At the DFT-HSE06 level, tetragonal magnesium titanate in I4/m, No. 87 shows a theoretical Eg (direct) of 5.743 eV. Experimentally, MgTiO3 (geikielite, R-3) has a band gap of 3.7 eV.
At the DFT-HSE06 level, tetragonal Pb3Ti2O5F4 in I4/mmm, No. 139 shows a theoretical Eg (direct) of 3.348 eV.
At the DFT-r2SCAN level, monoclinic ordered InBr0.8I0.2 in C2/m, No. 12 shows a theoretical Eg (direct) of 1.477 eV.
At the HSEsol level, SrCu2O2 in I41/amd (+2.25% uniaxial strain along [110]) shows a theoretical Eg (direct) of 3.105 eV. Experiment gives unstrained SrCu2O2 (I41/amd) a band gap of 3.3 eV (298 K).
At the sX-LDA level, trigonal HfSnPtS6 in P-31c, No. 163 shows a theoretical Eg (direct) of 1.823 eV.
At the GLLB-SC level, monoclinic BeCdHgSe3 in Cm, No. 8 shows a theoretical Eg (direct) of 1.355 eV.
According to DFT-HSE06, Cs2Rb2Mg4Sb3As in I4mm has a theoretical Eg (direct) of 1.712 eV, a hole conductivity effective mass (directional harmonic mean) of 0.518 mₑ, a VRH shear modulus G of 12.88 GPa, a modulus of elasticity (Hill average) of 31.48 GPa, an elastic modulus C11 of 51.21 GPa and an elastic modulus C12 of 6.97 GPa.
According to DFT-HSE06, monoclinic Sr2CdO2I2 in C2/m, No. 12 has a theoretical Eg (direct) of 4.378 eV.
At the DFT (LDA) level, monoclinic SnPt3Se8 in C2/m, No. 12 (strained +2.25% in shear between [010] and [100]) (remark: doubtful: the gap is so narrow that the bands may be crossed or inverted) shows a theoretical Eg (direct) of 0.528 eV.
According to DSH, cubic LiRa2ReO6 in Fm-3m, No. 225 has a theoretical Eg (direct) of 4.121 eV.
According to B1WC, hexagonal InB2N3 in P63/m, No. 176 (under an applied pressure of 3 GPa) has a theoretical Eg (direct) of 2.791 eV.
At the DFT-HSE06 level, monoclinic ordered Sn1.5Si1.5N4 in C2, No. 5 (under uniaxial strain of +1.5% in the [001] direction, other dimensions fixed) shows a theoretical Eg (direct) of 2.855 eV, an energy relative to the unstrained structure of 2.237 meV per atom and an axial stress under uniaxial loading (tensile positive) of 4.183 GPa.
According to GW (G0W0@r2SCAN), rhombohedral ordered Mg0.25Hg0.75S in R3m, No. 160 ((0001)-plane biaxial strain: +1.6%) has a theoretical Eg (direct) of 0.693 eV.
According to DFT-HSE06, tetragonal LaSc3Co4Ge2Si2 in I4mm, No. 107 ((001)-plane biaxial strain: -2%) (remark: doubtful: the gap is so narrow that the bands may be crossed or inverted) has a theoretical Eg (direct) of 0.291 eV.
At the HSE12s level, tetragonal RbAgC2 in P42/mmc, No. 131 (constrained to the CsAgC2 lattice) shows a theoretical Eg (direct) of 3.925 eV and a median energy of optical transitions of 7.520 eV.
According to DFT-HSE06, triclinic BaSrGa4O8 in P1, No. 1 (constrained to the BaSrAl4O8 lattice) has a theoretical Eg (direct) of 4.969 eV.
At the DFT-HSE06 level, Mg2SnO4 in Cmc21 shows a theoretical Eg (direct) of 4.470 eV.
According to DFT-HSE06, trigonal BaZn2P2 in P-3m1, No. 164 has a theoretical Eg (direct) of 1.784 eV.
According to DFT-r2SCAN, tetragonal MgAg2HfSe4 in I-4, No. 82 has a theoretical Eg (direct) of 2.678 eV.
According to GLLB-SC, monoclinic BaSrIn4O8 in Pm, No. 6 (under an applied pressure of 12 GPa) has a theoretical Eg (direct) of 4.845 eV.
At the DFT-HSE06 level, HgZn3Se4 in I-42m shows a theoretical Eg (direct) of 1.591 eV and a hole conductivity effective mass (directional harmonic mean) of 0.254 mₑ.
At the DFT-HSE06 level, tetragonal RbBaCl3 in P4/mbm, No. 127 shows a theoretical Eg (direct) of 5.894 eV.
At the DFT-r2SCAN level, tetragonal Ba2ZnF6 in I4/mmm, No. 139 shows a theoretical Eg (direct) of 6.695 eV.
At the DFT-HSE06 level, beta-Y2NCl3 (+1.2% axial strain in the [010] direction) shows a theoretical Eg (direct) of 3.786 eV.
According to DFT-HSE06, trigonal Pb5CdSe3Te3 in P3m1, No. 156 ((11-20)-plane biaxial strain: -1.5%) has a theoretical Eg (direct) of 0.971 eV, a hole conductivity effective mass (directional harmonic mean) of 0.211 mₑ, an energy relative to the unstrained structure of 3.056 meV per atom and a mean in-plane stress σ∥ (positive = tensile) of -1.099 GPa.
At the DFT-HSE06 level, trigonal LiIrS2 in P-3m1, No. 164 shows a theoretical Eg (direct) of 2.404 eV, a VRH shear modulus G of 46.04 GPa, a modulus of elasticity (Hill average) of 116.5 GPa, an elastic modulus C11 of 217.8 GPa, an elastic modulus C12 of 67.03 GPa and an elastic modulus C13 of 39.00 GPa.
According to LMBJ, α-carbon tetrafluoride in C2/c, No. 15 (under an applied pressure of 1.5 GPa) has a theoretical Eg (direct) of 16.50 eV.
According to DFT-r2SCAN, rhombohedral CsBrI6 in R-3m, No. 166 has a theoretical Eg (direct) of 1.430 eV.
At the evGW@r2SCAN level, tetragonal ordered K0.6Na0.4Br in I4/mmm, No. 139 (constrained to the K3In2Br5 lattice) shows a theoretical Eg (direct) of 7.239 eV.
At the vdW-DF2 level, tetragonal CsMnSb in P4/nmm, No. 129 shows a theoretical Eg (direct) of 0.517 eV.
According to DSH, trigonal LaLiCdAs2 in P3m1, No. 156 ((0001) plane strained biaxially by +1.5%, remaining dimensions unchanged) has a theoretical Eg (direct) of 1.509 eV.
According to r2SCAN+rVV10, hexagonal krypton in P63/mmc, No. 194 has a theoretical Eg (direct) of 7.983 eV. Experiment gives Kr (solid, Fm-3m) a band gap of 11.61 eV.